| Formula | Symmetry | System | Theory | Remark | Result |
|---|---|---|---|---|---|
| K2CO3 | P21/c | - | r2SCAN | - | u_rms(K) along a at 298 K 0.128 Å; root mean square displacement (RMSD) of K along the crystallographic b axis at 298 K 0.137 Å; root-mean-square displacement of potassium along the c axis at 298 K 0.159 Å; u_rms(C) along a at 298 K 0.104 Å; root mean square displacement (RMSD) of C along the crystallographic b axis at 298 K 0.112 Å; root-mean-square displacement of carbon along the c axis at 298 K 0.123 Å |
| Gd3ZnAlS7 | P63 | at 300 K | r2SCAN | - | a-axis κ_ph within one 100 nm crystallite 0.91 W/(m·K); b-axis lattice thermal conductivity of a single 100 nm grain 0.91 W/(m·K); c-axis lattice thermal conductivity of a single 100 nm grain 1.6 W/(m·K) |
| TiNiIr | P63/mmc | - | PBEsol + SOC | - | transition temperature T_c calculated with μ* set to 0.10 0.22 K; transition temperature T_c calculated with μ* set to 0.16 0.00 K |
| Co₃BaO₆ | C2/m, #12 | - | r2SCAN+U | without LO-TO splitting | maximum zone-center phonon frequency (no LO-TO splitting) 619 cm⁻¹ |
| NdCl₃O₁₂ | P6₃/m, #176 | - | r2SCAN | - | Nd root mean square displacement (1D RMSD) at 0 K 0.036 Å; Cl root mean square displacement (1D RMSD) at 0 K 0.045 Å; O root mean square displacement (1D RMSD) at 0 K 0.071 Å |
| CuScZrS4 | Imma | electrons | r2SCAN + SOC | The undoped crystal's own electrons and holes change the coefficient by 10 μV/K or more up to 10¹⁸ per cm³ at 300 K, up to 10¹⁹ at 600 K and up to 10²⁰ at 900 K, and the second set's often at heavier doping and lower temperature too. Those values hang on the gap, and on giving electrons and holes the same relaxation time. r2SCAN usually makes a gap too narrow. HSE06 gives these bands a gap of 0.74 eV | peak thermoelectric power factor per relaxation time at room temperature 3.3 ×10¹⁰ W/(m K² s); peak thermoelectric power factor per relaxation time at 600 K 14 ×10¹⁰ W/(m K² s); peak thermoelectric power factor per relaxation time at 900 K 31 ×10¹⁰ W/(m K² s) |
| BaNb7O9 | P4/mmm | at 600 K | r2SCAN | - | median heat-carrier speed in the least thermally conductive direction 2.6 km/s; median phonon lifetime (heat-carrying modes, minimum-κ direction) 8.1 ps |
| Ba₆SeS₅ | C2/m, #12 | - | r2SCAN+rVV10 | - | shortest Ba–S bond length 3.16 Å; shortest Ba–Se bond length 3.26 Å |
| Sn4GeTe5 | I4 | - | HSE06 + SOC | - | Seebeck coefficient α at room temperature without doping 107 uV/K; Seebeck coefficient α at 600 K without doping 102 uV/K; Seebeck coefficient α at 900 K without doping 78 uV/K |
| Pd3Bi2Se2 | C2/m | electrons | HSE06 + SOC | - | thermoelectric power (TEP) at 900 K with doping of 1e+18 per cubic centimetre -10 uV/K; thermoelectric power (TEP) at 900 K with doping of 1e+19 per cubic centimetre -10 uV/K; thermoelectric power (TEP) at 900 K with doping of 1e+20 per cubic centimetre -9 uV/K; thermoelectric power (TEP) at 900 K with doping of 1e+21 per cubic centimetre -3 uV/K |
| Al₂MgTeS₆ | C2/c, #15 | - | r2SCAN | - | c_v at 298 K 0.548 J/g·K |
| HoPtSb | F-43m | - | r2SCAN + SOC | The undoped crystal's own electrons and holes change the coefficient by 10 μV/K or more up to 10¹⁹ per cm³ at 600 K and up to 10¹⁹ at 900 K, and the second set's often at heavier doping and lower temperature too. Those values hang on the gap, and on giving electrons and holes the same relaxation time. In the DFT code and without spin-orbit coupling, HSE06 gives these bands a gap of 0.74 eV | intrinsic thermopower at room temperature with a scattering rate proportional to the density of states -241 uV/K; intrinsic thermopower at 600 K with a scattering rate proportional to the density of states -136 uV/K; intrinsic thermopower at 900 K with a scattering rate proportional to the density of states -97 uV/K |
| Zn₃MgS₄ | I-42m, #121 | - | r2SCAN | - | fixed-lattice dE_CBM/dT at room temperature -0.29 meV/K; conduction band edge shift due to zero-point motion in a fixed cell -58 meV; electron–phonon renormalisation of the conduction band minimum at room temperature with fixed lattice parameters -115 meV |
| Nb₂O₁₃Se₄ | Pc, #7 | - | r2SCAN | signs depend on the cell's orientation | electro-optic tensor element r21 1.62 pm/V; electro-optic tensor element r42 1.62 pm/V; electro-optic tensor element r33 1.50 pm/V; electro-optic tensor element r23 0.89 pm/V; electro-optic tensor element r62 -0.69 pm/V; electro-optic tensor element r53 -0.54 pm/V |
| TlMg₂Li | Fm-3m, #225 | - | r2SCAN + SOC | The undoped crystal's own electrons and holes change the coefficient by 10 μV/K or more up to 10²¹ per cm³ at 300 K, up to 10²¹ at 600 K and up to 10²¹ at 900 K, and the second set's often at heavier doping and lower temperature too. Those values, of which some even have their sign reversed, hang on the overlap, and on giving electrons and holes the same relaxation time. r2SCAN can close a real gap. HSE06 gives these bands no gap | Seebeck coefficient α at room temperature without doping -5 uV/K; Seebeck coefficient α at 600 K without doping -9 uV/K; Seebeck coefficient α at 900 K without doping -12 uV/K |
| Hf(SeO3)2 | P21/c | at 300 K | r2SCAN | - | frequency at 50% cumulative lattice thermal conductivity 45 cm⁻¹; frequency at 90% cumulative lattice thermal conductivity 184 cm⁻¹ |
| RbSr(CO3)F | P-6m2 | holes | HSE06 + SOC | - | thermoelectric power (TEP) at 600 K with doping of 1e+18 per cubic centimetre 721 uV/K; thermoelectric power (TEP) at 600 K with doping of 1e+19 per cubic centimetre 522 uV/K; thermoelectric power (TEP) at 600 K with doping of 1e+20 per cubic centimetre 324 uV/K; thermoelectric power (TEP) at 600 K with doping of 1e+21 per cubic centimetre 129 uV/K |
| PtNb₂Se₂S₄ | C2/m, #12 | evaluated at temperature T = 600 K | r2SCAN+rVV10 | - | frequency at 50% cumulative lattice thermal conductivity 48 cm⁻¹; frequency at 90% cumulative lattice thermal conductivity 172 cm⁻¹ |
| CaB2C2 | I4/mcm | holes | r2SCAN + SOC | The undoped crystal's own electrons and holes change the coefficient by 10 μV/K or more up to 10¹⁸ per cm³ at 600 K and up to 10¹⁹ at 900 K, and the second set's often at heavier doping and lower temperature too. Those values hang on the gap, and on giving electrons and holes the same relaxation time. r2SCAN usually makes a gap too narrow. HSE06 gives these bands a gap of 0.98 eV | thermoelectric power (TEP) at 600 K with doping of 1e+18 per cubic centimetre 623 uV/K; thermoelectric power (TEP) at 600 K with doping of 1e+19 per cubic centimetre 478 uV/K; thermoelectric power (TEP) at 600 K with doping of 1e+20 per cubic centimetre 286 uV/K; thermoelectric power (TEP) at 600 K with doping of 1e+21 per cubic centimetre 133 uV/K |
| BeZn₃Te₄ | P-43m, #215 | - | r2SCAN and r2SCAN+rVV10 | signs depend on the cell's orientation | electro-optic tensor element r41 -2.48 pm/V |
| ZrP2S6 | P42/m | - | r2SCAN | - | root-mean-square displacement of zirconium along the c axis at 298 K 0.088 Å; rms displacement of Zr perpendicular to c at 298 K 0.113 Å; root-mean-square displacement of phosphorus along the c axis at 298 K 0.091 Å; rms displacement of P perpendicular to c at 298 K 0.113 Å; root-mean-square displacement of sulfur along the c axis at 298 K 0.117 Å; rms displacement of S perpendicular to c at 298 K 0.134 Å |
| Sb₂TeSe₂ | R-3m, #166 | - | HSE06 + SOC | - | intrinsic thermopower at room temperature with a scattering rate proportional to the density of states -478 uV/K; intrinsic thermopower at 600 K with a scattering rate proportional to the density of states -302 uV/K; intrinsic thermopower at 900 K with a scattering rate proportional to the density of states -206 uV/K |
| rock salt MgSe | - | CB electrons | r2SCAN + SOC | - | peak thermoelectric power factor per relaxation time at room temperature 7.2 ×10¹⁰ W/(m K² s); peak thermoelectric power factor per relaxation time at 600 K 20 ×10¹⁰ W/(m K² s); peak thermoelectric power factor per relaxation time at 900 K 36 ×10¹⁰ W/(m K² s) |
| ZnCd₂Se₂S | Cmc2₁, #36 | evaluated at temperature T = 300 K | r2SCAN+rVV10 | - | third-order force as a percentage of the second-order force for classical thermal displacements 23; 4ph percentage of the scattering rate of heat-carrying modes 24; percentage contribution of tunneling to thermal conductivity 2 |